formula  space group  method  result
TaCs2Cl4I2  I4/mmm, #139  r²SCAN  elastic constant C44 7.49 GPa; ν (Hill average) 0.266; longitudinal acoustic velocity (polycrystalline average) 2.107 km s⁻¹; polycrystalline shear wave velocity 1.190 km s⁻¹; ΘD (elastic) 119.5 K
LaPd4Sn2  P42/mnm  MACE-MPA-0 (machine-learned potential)  elastic constant C44 37.01 GPa; ν (Hill average) 0.379; longitudinal acoustic velocity (polycrystalline average) 3.766 km s⁻¹; polycrystalline shear wave velocity 1.664 km s⁻¹; ΘD (elastic) 204.5 K
Rh8Ta  I4/mmm, #139  PET-OMat-S (machine-learned potential)  elastic constant C44 165.8 GPa; ν (Hill average) 0.277; longitudinal acoustic velocity (polycrystalline average) 5.650 km s⁻¹; polycrystalline shear wave velocity 3.140 km s⁻¹; ΘD (elastic) 427.7 K
NiPd2Sc3  P-3m1, #164  SevenNet-0 (machine-learned potential)  elastic constant C44 12.48 GPa; ν (Hill average) 0.441; longitudinal acoustic velocity (polycrystalline average) 4.562 km s⁻¹; polycrystalline shear wave velocity 1.484 km s⁻¹; ΘD (elastic) 193.9 K
In7P6As  R3m, #160  PET-OMAD-S (machine-learned potential)  elastic constant C44 26.48 GPa; ν (Hill average) 0.292; empirically predicted hardness HV 4.604 GPa
W2IrPt  P4/mmm  PET-OMat-S (machine-learned potential)  elastic constant C44 192.9 GPa; ν (Hill average) 0.271; longitudinal acoustic velocity (polycrystalline average) 5.019 km s⁻¹; polycrystalline shear wave velocity 2.812 km s⁻¹; ΘD (elastic) 374.6 K
Sn4AuCo  P4/mmm, #123  PET-OMat-S (machine-learned potential)  elastic constant C44 12.45 GPa; ν (Hill average) 0.376; longitudinal acoustic velocity (polycrystalline average) 3.239 km s⁻¹; polycrystalline shear wave velocity 1.443 km s⁻¹; ΘD (elastic) 170.8 K
Ag2Au3  I4/mmm, #139  EAM (force field)  elastic constant C44 47.44 GPa; ν (Hill average) 0.391; longitudinal acoustic velocity (polycrystalline average) 3.384 km s⁻¹; polycrystalline shear wave velocity 1.432 km s⁻¹; ΘD (elastic) 188.1 K
Zr2HfS6  P-31m, #162  r2SCAN+D3(BJ)  elastic constant C44 10.25 GPa; ν (Hill average) 0.221
Al2Nb2Ti3C3  R3m, #160  PET-MAD-S 1.6 (machine-learned potential)  elastic constant C44 140.0 GPa; ν (Hill average) 0.196
Ti3In3Al2  P-62m  PET-OMat-S (machine-learned potential)  elastic constant C44 72.33 GPa; ν (Hill average) 0.254; longitudinal acoustic velocity (polycrystalline average) 5.030 km s⁻¹; polycrystalline shear wave velocity 2.888 km s⁻¹; ΘD (elastic) 358.8 K
SnGeSiO6  P312, #149  MACE-MPA-0 (machine-learned potential)  elastic constant C44 124.8 GPa; ν (Hill average) 0.254; longitudinal acoustic velocity (polycrystalline average) 8.040 km s⁻¹; polycrystalline shear wave velocity 4.617 km s⁻¹; ΘD (elastic) 709.9 K